DFT results

Q: What does PBEsol give for a single Ga adatom on Cu(100) (remark: the same calculation in r2SCAN+rVV10 missed its lab check on metal adatoms)?
A: The adsorption energy referenced to the isolated gas-phase atom (negative if bound) is -3.463 eV.